Fe-Co-Pd-Ni compound Fe$_2$Co$_3$PdNi$_2$ (Pmm2), +1.2% shear strain between [001] and [010] by DFT (PBE) -> total magnetic moment per atom 1.51 μB per atom
Sr2FeTaO6 (P4/mmm), +0.5% uniaxial strain along [100] by r2SCAN meta-GGA -> density of states within about 0.2 eV of the Fermi energy 0.142 states/eV per atom, spin polarization P close to the Fermi level -66.92 %, maximum local spin moment 3.997 μ_B, strain energy E$_s$ 0.254 meV per atom, uniaxial stress (tension positive) 1.535 GPa
Cs$_2$IBr (Fm$\bar{3}$m), +1.6% biaxial strain in the (001) plane by DFT-LDA -> calculated E$_{gap}$ 4.04 eV
tetragonal perovskite potassium metaniobate, +2.25% biaxial strain in the (001) plane by DFT-LDA -> lattice parameter a 4.036 Å, lattice parameter c 3.939 Å, ρ$_{calc}$ 4.659 g/cm³, mean nearest-neighbor separation 2.132 Å, distance from niobium to the furthest atom in its first coordination sphere 2.025 Å, relative change in the (001) interplanar spacing -1.351 % [experiment: unstrained KNbO3 (Amm2): density = 4.59 g/cm³ (298 K); unstrained KNbO3 (tetragonal perovskite, P4mm): a = 4.002, c = 4.064 Å]
NbW$_3$CrN$_5$ (niobium tungsten chromium nitride) (P3m1) by DFT (PBE) -> lattice parameter a 2.872 Å, lattice parameter c 14.14 Å, ρ$_{calc}$ 12.59 g/cm³, mean nearest-neighbor separation 2.160 Å, minimum distance from W to its nearest neighbors 2.152 Å, distance from tungsten to the furthest atom in its first coordination sphere 2.224 Å
InGaN$_2$ (indium gallium nitride) (Cm), -1.5% uniaxial strain along [001] by PET-OMat-S (machine-learned potential) -> volume 13.6 A^3/atom
Mo$_3$TaS$_5$Se$_3$ (P3m1), +3% biaxial strain in the (0001) plane by r2SCAN+D3(BJ) (remark: doubtful) -> total magnetic moment per atom 0.06 μB per atom
LuGa3 (Pm-3m) by BLYP -> density of states within about 0.2 eV of the Fermi energy 0.373 states/eV per atom, average Fermi velocity 7.984 10⁵ m/s
Mo$_2$Hf$_4$CN$_5$ (P$\bar{3}$m1) by PET-OMAD-S (machine-learned potential) -> volume 10.9 A^3/atom
Zn$_8$S$_7$Se (P3m1), +1% uniaxial strain along [0001] by DFT-LDA -> volume 19.0 A^3/atom
Ni$_2$GeSi (Pmn2$_1$) by DFT (PBE) -> distance from germanium to the furthest atom in its first coordination sphere 2.781 Å
PtCaO2 (R-3m) by PET-MAD-S 1.6 (machine-learned potential) -> volume 15.3 A^3/atom
ZrTiSi$_2$ (zirconium titanium silicide) (P2$_1$/m), +3% biaxial strain in the (100) plane by PW91 -> density of states within about 0.2 eV of the Fermi energy 0.298 states/eV per atom
Sc2V3InO9 (P63cm) by r2SCAN meta-GGA -> total magnetic moment per atom 0.00 μB per atom
sodium azide (NaN$_3$) (C2/m), at 3 GPa by rev-vdW-DF2 -> CBM effective mass 1.09 m0
Ti$_2$Cd$_2$P$_3$Cl$_3$ (C2/m), at 4.5 GPa by PBEsol0 -> calculated E$_{gap}$ 1.25 eV